Calculated properties

[RPBE//rev-vdW-DF2] reaction Ru(dmbd)(CO)3(g) + 6 HCOOH(g) → Ru(s) + 15 CO(g) + 11 H2(g), dmbd: 2,3-dimethylbutadiene (remark: this method missed its lab check, putting depositions too far uphill): electronic reaction energy = 15.77 eV, reaction free energy with each gas at 1 bar (200 °C) = 0.30 eV, reaction free energy with each gas at 1 bar (300 °C) = -2.31 eV, reaction free energy with each gas at 1 bar (400 °C) = -4.93 eV
[r²SCAN on r²SCAN+rVV10 geometries] isolated slab of 6 cation layers cut parallel to the (001) plane of β-Ga2O3 (space group C2/m), indexed on a 12.2 × 3.0 × 5.8 Å cell, 2×1 cell, with 1 NH3 taken up on each face per 37 Å² cell (remark: not checked against measurements): surface energy (mean of both faces, relative to the crystal and free NH3 at 0 K) = 0.7 J/m2, energy relative to the bulk β (C2/m) phase and free NH3 at 0 K = 142.9 meV per cation, energy change from the bare film (per NH3 taken up, negative if favorable) = -2.036 eV